First-principles data

monoclinic Co2Ag2Al3 in Cm, monoclinic, (010) slab, d_slab = 4.3 Å | DFT-PBE | work function 4.17 eV
SrFe2As2 in I4/mmm | BLYP (remark: doubtful) | density of states within about 0.4 eV of the Fermi level 0.748 states/eV per atom
trigonal Ge2Si in P3m1, trigonal, neutral Si-on-Ge antisite (site 8 of 8), silicon-rich, 36 atoms/cell | DFT-PBEsol (remark: doubtful: it includes the strain energy of another functional's geometry) | defect formation energy 0.05 eV
orthorhombic WTiIr2O8 in Immm, orthorhombic | DFT-PBEsol (remark: without LO-TO splitting) | top optical phonon 745 cm-1
WSeTe, Nb substituting for W in a sheet, 14.3% Nb | DFT-PBEsol (remark: doubtful: the moment doesn't fit the electron count, so bands are partly filled on this k-mesh) | net spin moment of the cell 0.546 μB | largest spin moment on one atom 0.110 μB
orthorhombic Ga4AlP5 in Imm2, orthorhombic, (100) slab, d_slab = 5.8 Å | DFT-PBEsol | ionization energy 5.53 eV
2H-MoSe2 in P63/mmc, neutral Mo vacancy, 24-atom cell, Mo-rich | SevenNet-0+D3(BJ) (machine-learned potential) | defect formation energy 3.71 eV
ZnSnN2 in P-6m2 | MACE-MPA-0 (machine-learned potential) | volume 13.1 Å³/atom
monoclinic InGa5Te6 in Cm, monoclinic | MACE-MPA-0 (machine-learned potential) (remark: doubtful: it includes the strain energy of another functional's geometry) | energy of formation -0.37 eV/atom
orthorhombic Ga3P2Sb in Imm2, orthorhombic | DFT-PBE | volume 23.5 Å³/atom
monoclinic HfZr3Si3Ge in Pm, monoclinic | DFT-PBE | energy of formation -0.87 eV/atom
tetragonal FeAu7 in I4/mmm, tetragonal | DFT-PBEsol | lattice constant a 5.666 Å | lattice constant c 8.249 Å
orthorhombic TiWO5 in Pmn2_1, orthorhombic | PET-OMat-S (machine-learned potential) | bulk modulus 158 GPa
SnGeSe2 in P21/m, sheet, 1 layer | DFT (LDA) | electron affinity 4.07 eV
orthorhombic CoNi2Si6 in Immm, orthorhombic, (001) slab, d_slab = 11.3 Å | MACE-MPA-0 (machine-learned potential) | surface energy 1.32 J/m2
monoclinic Si4GeCSn2 in Cm, monoclinic | DFT-r2SCAN | volume 20.8 Å³/atom